Q: What does r2SCAN give for interstitial F in HfB2 (P6/mmm) (under 1 bar of F2, if no compound forms) (remark: not checked against measurements)?
A: The log10 of the solubility in F atoms per host atom (100 °C) is -47.2, the log10 of the solubility in F atoms per host atom (400 °C) is -28.3 and the log10 of the solubility in F atoms per host atom (800 °C) is -19.6.

Q: What does r2SCAN on r2SCAN+rVV10 geometries give for a C atom (in C8H13Pt; bonded to 3 H and C) of the adsorbed product of the step Pt(MeCp)Me3 → Pt(MeCp)Me2* + Me* on clean Rh(111) (coverage = 1.01/nm2) (remark: the product may have lower forms)?
A: The Bader charge of C (ground state) is -0.03 e, the Bader charge of C (with the core hole, counting its charge) is -1.15 e and the adsorbate's gain of Bader electrons with the core hole (which overstates the charge transfer) is 0.69.

Q: What does transition-state theory on ωB97M-V//r2SCAN+rVV10 give for the ligand transfer F* + AlCl(CH3)2 → Cl* + AlF(CH3)2, which hands Cl to a top Hf atom (originally bonded to 6 F) on (-111) HfF4 (surface area of 1.78 nm² per cell) (remark: r2SCAN+rVV10 missed its lab check on barriers; a higher saddle may lie on the way; a lower path may exist; the products lie above the transition state)?
A: The log10 of the rate constant of crossing the barrier in s⁻¹ (from the adsorbed state, 150 °C) is 10.8, the log10 of the rate constant of crossing the barrier in s⁻¹ (from the adsorbed state, 250 °C) is 11.1 and the log10 of the rate constant of crossing the barrier in s⁻¹ (from the adsorbed state, 350 °C) is 11.3.

Q: What does LAK ΔSCF on r2SCAN geometries give for an O atom (of a hydroxyl; neighbours Ga at 1.97 Å (which has 5 O), Ga at 1.97 Å (5 O); H at 0.974 Å; 0.97 Å from the defect) at interstitial H (charge +1; as a hydroxyl; nearest metals Ga at 2.4 Å, Ga at 2.5 Å, Ga at 2.9 Å, Ga at 2.9 Å and In at 3.4 Å) in amorphous In-Ga-Zn oxide (In:Ga:Zn = 2:3:1) (remark: a learned potential made the glass; without the cell's charged background, about 0.2 eV higher per unit of positive charge)?
A: The core-level O 1s binding-energy shift (relative to its element's mean in the defect-free film) is 1.59 eV.

Task: estimate the r2SCAN result for an O atom (bonded to 2 In and 2 Zn; 3.95 Å from the defect) at an O vacancy (charge 0; the missing O was bonded to 1 In and 3 Ga; nearest metals Ga at 1.4 Å, In at 2.0 Å, Ga at 2.3 Å, Ga at 2.6 Å and Ga at 3.5 Å) in amorphous indium gallium zinc oxide with an atomic ratio of In:Ga:Zn = 1:2:1 (remark: not checked against measurements; a learned potential made the glass; with the core hole its sign may differ).
Answer: initial-state O 1s binding-energy shift (relative to its element's mean in the defect-free film) 0.61 eV and initial-state O 1s binding-energy shift (relative to the same atom without the defect) -0.21 eV

Task: estimate the r2SCAN ΔSCF on r2SCAN+rVV10 geometries result for an N atom (in C4H12GaN2; bonded to 2 C and Ga, and to Hf of the surface; one of 2 alike) of the adsorbed product of the step O-H* + Ga(NMe2)3 → O-Ga(NMe2)2* + HNMe2 on hydroxylated monoclinic HfO2(-111), with 2.3 terminal OH and 2.3 bridging OH per nm² (coverage 0.76 per nm²) (remark: not checked against measurements; the product may have lower forms).
Answer: core-level N 1s binding-energy shift (relative to N bonded to 2 C and Ga in gaseous Ga(NMe2)3) 0.04 eV, initial-state part of the N 1s shift (relative to N bonded to 2 C and Ga in gaseous Ga(NMe2)3) 1.26 eV and final-state (screening) part of the N 1s shift (relative to N bonded to 2 C and Ga in gaseous Ga(NMe2)3) -1.22 eV

Q: What does harmonic transition-state theory on rev-vdW-DF2 give for H2O2 decomposition (H2O2* → 2 OH*) on Mo(110) predosed with 2.3 EtCp per nm² (in-plane cell area 1.75 nm²) (remark: this method missed its lab check on clean surfaces' barriers; an adsorbed state may be short-lived; no saddle, as the path falls straight to the products)?
A: The log10 of the forward rate constant in s⁻¹ (200 °C) is 12.5, the log10 of the forward rate constant in s⁻¹ (300 °C) is 12.4 and the log10 of the forward rate constant in s⁻¹ (400 °C) is 12.3.

Task: estimate the HSE06-D3(BJ)//r2SCAN+rVV10 result for the reaction SiH2Cl2(g) → SiHCl2* + H* (dissociative adsorption; SiHCl2 goes to the Ge atom and H to the Ga atom) at the two atoms of one dimer (bare Ge and bare Ga) on clean Ge(001)-(2×1) (A = 2.56 nm² per surface cell) (remark: r2SCAN+rVV10 missed its lab check on barriers; a lower path may exist).
Answer: activation barrier (from the adsorbed state) 0.85 eV, transition-state energy (relative to the separated reactants) 0.08 eV, reverse barrier 1.37 eV and overall barrier (largest rise from any state to a later one) 0.85 eV

Task: estimate the HSE06 on r2SCAN geometries result for an O atom (bonded to 3 Ga; to 2 Ga without the defect; 2.83 Å from the defect) at an O vacancy with one H 3.6 Å away (charge -1; as H on metal; the missing O was bonded to 1 Ga and 3 Zn; the metals nearest to the vacant site are Zn at 1.2 Å, Ga at 1.6 Å, Zn at 2.4 Å, Ga at 3.0 Å and Ga at 3.5 Å) in amorphous indium gallium zinc oxide with an atomic ratio of In:Ga:Zn = 1:3:2 (remark: such values missed their lab check; a learned potential made the glass; metals trap two of the electrons, and in HSE06 such forms are almost never as stable as charge +1).
Answer: quadrupole coupling C_Q of ¹⁷O 4.36 MHz

Task: estimate the harmonic transition-state theory on r2SCAN+rVV10//rev-vdW-DF2 result for *CH2CHCHCH2 + *O → *CH2CHCHCH + *OH on Ir(100) (remark: the same calculation in rev-vdW-DF2 missed its lab check on barriers).
Answer: log10 of the forward rate constant in s⁻¹ (200 °C, per site at unit coverages) 4.7, log10 of the forward rate constant in s⁻¹ (300 °C, per site at unit coverages) 6.0, log10 of the forward rate constant in s⁻¹ (400 °C, per site at unit coverages) 7.0 and log10 of the backward rate constant in s⁻¹ (300 °C, per site at unit coverages) 2.7

Task: estimate the r2SCAN+rVV10 result for Co substituting for Cu at the coincidence interface of Al-terminated θ-CuAl2(001) with two sheets of graphene (area per solute 1.08 nm², commensurate at 3:20 surface cells, twist angle of 15°, in-plane strains of 3.5% and -0.4% in the graphene) (remark: the same calculation in r2SCAN missed its lab check; an idealized interface, with no sites tried inside the graphene).
Answer: Rice-Wang change in the work of separation per solute atom (negative if embrittling) (solute on the CuAl2 fracture surface) -0.04 eV and change in the work of separation per area (solute on the CuAl2 fracture surface) -0.01 J/m²

Task: estimate the r2SCAN on r2SCAN+rVV10 geometries result for intact adsorbed CHF3 on adsorbate-free cubic-phase TaN(100) with structural distortion (coverage = 0.65/nm2) (remark: the thin slab distorts; the surface is metastable, as it has a lower form).
Answer: work function with the adsorbate 3.15 eV

Task: estimate the r2SCAN result for an O atom (bonded to 2 Ga and 2 Zn; 3.99 Å from the defect) at interstitial H (charge +1; as a hydroxyl; nearest metals Zn at 2.4 Å, Zn at 2.5 Å, Ga at 2.6 Å, Zn at 2.7 Å and Ga at 3.4 Å) in amorphous Ga-Zn-O with Ga:Zn = 1:2 (remark: not checked against measurements; a learned potential made the glass; includes a lasting rearrangement of the glass; without the cell's charged background, about 0.2 eV higher per unit of positive charge; with the core hole its sign may differ).
Answer: initial-state O 1s binding-energy shift (relative to its element's mean in the defect-free film) 0.66 eV and initial-state O 1s binding-energy shift (relative to the same atom without the defect) -0.06 eV

Task: estimate the LAK + Landauer transport result for P substituting for Cu at the Σ5 (310)[001] symmetric tilt grain boundary in θ-CuAl2 (1.1 solute atoms/nm²) (remark: the same calculation in r2SCAN missed its lab check on pure metals' clean boundaries; may include another fault beside the boundary; may not be converged).
Answer: specific resistance added to the clean boundary's 0.127 fΩ m², specific resistance 0.651 fΩ m², mean electron reflection probability 37.2 % and Landauer conductance per area 0.5713 ×10¹⁵ S/m²

Task: estimate the r2SCAN+rVV10 result for N/Si(100), coverage 3.4 N nm⁻², adsorbed on the clean p(2×2) buckled-dimer reconstruction (surface area of 1.18 nm² per cell) (remark: a rebuilt layer, which a real surface needn't reach).
Answer: mean Bader charge before the modification (surface Si bonded to 1 N of the added atoms) 0.08 e, mean Bader charge after the modification (surface Si bonded to 1 N of the added atoms) 0.73 e, mean length of the intact back bonds to Si before the modification (surface Si bonded to 1 N of the added atoms) 2.366 Å and mean length of the intact back bonds to Si after the modification (surface Si bonded to 1 N of the added atoms) 2.379 Å

Task: estimate the r2SCAN result for Ge on Si's site near the interface of SiO2 on Si0.75Ge0.25(110) strained to Si (a-SiO2 side, 2.0 Å from interface 1, site with 4 O nearest neighbors) (remark: one site in one model; shallow levels aren't counted).
Answer: stable charge across the gap of Si0.75Ge0.25 0.00 e